First-principles data

RPBE//r2SCAN+rVV10 predicts that initially bare Mo(100), after adsorbing 2.5 N per nm² (0.79 nm² cell) (remark: r2SCAN+rVV10 missed its lab check on level shifts; r2SCAN+rVV10's magnetism here may be an artefact) has a work function of 3.62 eV and a change in work function from the unmodified surface of -0.29 eV.
r2SCAN predicts that a free-standing 1.04 nm diameter [100] nanowire of CoSi2 (Fm-3m) (36 atoms per repeat, as Co12Si24) (remark: this method missed its lab check on elements' work functions; magnetic here, unlike the bulk, perhaps spuriously) has a work function of 4.46 eV.
rev-vdW-DF2 gives atomic P overlayer on the Si-terminated (112) plane of MoSi2 with tetragonal crystal structure (1.24 nm² of surface per periodic cell) (remark: the surface itself rearranges; at best metastable in rev-vdW-DF2; may be far too high, as forms that rebuild the surface were set aside) a work function (16.9 per nm²) of 4.79 eV and a mean Bader charge per adsorbate (16.9 per nm²) of -0.29 e.
r2SCAN predicts that a freestanding NW (wire axis ∥ [100], D = 1.06 nm) of Ta (#229) (16 atoms per unit cell) (remark: this method missed its lab check on elements' work functions; magnetic here, unlike the bulk, perhaps spuriously) has a work function of 4.04 eV.
rev-vdW-DF2 predicts that BH-covered Co(0001) (0.85 nm² of surface per periodic cell) has a work function (1.2 per nm²) of 5.28 eV, a mean Bader charge per adsorbate (1.2 per nm²) of -0.08 e, a work function (4.7 per nm²) of 5.00 eV, a mean Bader charge per adsorbate (4.7 per nm²) of -0.13 e, a work function (7.1 per nm²) of 5.46 eV and a mean Bader charge per adsorbate (7.1 per nm²) of -0.09 e.
RPBE on rescaled r2SCAN geometries predicts that a free-standing 0.71 nm thick (111) film of Al3Sc (Pm-3m) (3 atomic layers, with 3.5 H atoms/nm² adsorbed in an ordered layer on the top face) (remark: this method missed its lab check on elements' work functions) has a work function (mean of the top and bottom faces) of 4.06 eV.
PBEsol on rescaled r2SCAN geometries predicts that a free-standing (111) slab, 0.61 nm thick, of titanium nitride TiN (#225) (5 atomic planes thick, titanium outermost on each side) (remark: this method missed its lab check on elements' work functions) has a work function of 4.56 eV.
rev-vdW-DF2//r2SCAN+rVV10 predicts that H-covered Cu(110) at a coverage of 1.4 H atoms/nm², starting from the clean surface (simulation cell with a 0.72 nm² cross-section parallel to the surface) (remark: r2SCAN+rVV10 missed its lab check on level shifts) has a work function of 4.72 eV and a change in work function from the unmodified surface of -0.01 eV.
rev-vdW-DF2 predicts that a layer of adsorbed SiH on Si/Ti-terminated C54-phase TiSi2(131) (lattice parameters a < b < c) (1.11 nm² of surface per periodic cell) has a work function (8.1 per nm²) of 4.40 eV, a mean Bader charge per adsorbate (8.1 per nm²) of -0.17 e, a work function (13.6 per nm²) of 4.61 eV, a mean Bader charge per adsorbate (13.6 per nm²) of -0.14 e, a work function (16.3 per nm²) of 4.74 eV and a mean Bader charge per adsorbate (16.3 per nm²) of -0.13 e.
r2SCAN+rVV10 gives a pseudomorphic Al film on the bare Ta-terminated θ-TaN(0001) surface (1 atomic layer) (remark: the slab's magnetism may be an artefact) a work function of 4.20 eV, a shortest distance from the first layer to substrate Ta of 2.84 Å, a Bader charge per atom of the first layer of 0.00 e and a magnitude of the top layer's Hirshfeld spin moment per atom of 0.21 μB.
r2SCAN gives a freestanding NW (wire axis ∥ [100], D = 1.32 nm) of Nb (#229) (25 atoms per unit cell) (remark: this method missed its lab check on elements' work functions; magnetic here, unlike the bulk, perhaps spuriously) a work function of 3.98 eV.
rev-vdW-DF2 gives PtSi(011) (axes b < a < c), Si-terminated, with an atomic I adlayer (1.58 nm² of surface per periodic cell) a work function (5.1 per nm²) of 5.01 eV, a mean Bader charge per adsorbate (5.1 per nm²) of -0.41 e, a work function (5.7 per nm²) of 4.97 eV, a mean Bader charge per adsorbate (5.7 per nm²) of -0.38 e, a work function (6.3 per nm²) of 4.95 eV and a mean Bader charge per adsorbate (6.3 per nm²) of -0.36 e.